crystal & system & theory & remark & M$_{tot}$ per cell [μ_B] \\
\hline
triclinic disilver dimolybdate & Hg incorporated on the Ag sublattice (5-fold site), site fraction 1/8 & r2SCAN & doubtful & 0.992 \\